We ran HSE06+D3(BJ) on Si2Sb2Te3Se3 (P1) (remark: doubtful: it includes the strain energy of another functional's geometry) and found that its excess enthalpy over a mechanical mixture of R-3 SiSbTe3 and R-3 SiSbSe3 is 4.110 meV per atom.